Simulation summary

H-covered Ge(001)-2×1, reaction GaCl3(g) + H* → GaCl2* + HCl(g) (exchange with a surface group; the two bonds swap partners) at a surface Sn atom next to Ge, 2.56 nm² cell / r²SCAN+rVV10 / transition-state interatomic distance of the Ga–Sn bond made in the reaction: 2.61 Å / transition-state interatomic distance of the Cl–H bond made in the reaction: 1.69 Å / TS bond length of the Sn–H bond that is cleaved: 2.32 Å / TS bond length of the Ga–Cl bond that is cleaved: 2.37 Å / lower bound on the TS imaginary frequency: 759 cm-1